[rev-vdW-DF2] Si2 adsorbed on Ni-terminated δ-Ni2Si(100) (axes b < a < c): nearest-neighbour Si_ads–Ni_surf distance = 2.32 Å, shortest adsorbate-surface Si-Si bond length = 2.60 Å, d_Si–Si of the adsorbed species = 2.50 Å
[rev-vdW-DF2] SiF4/NiAl(110) adsorption system with a bare substrate, molecularly adsorbed at 1.08 per nm² (remark: partly dissociated, with a bond stretched by over 18%): shortest interfacial Si-Ni bond, adsorbate Si to substrate Ni = 2.22 Å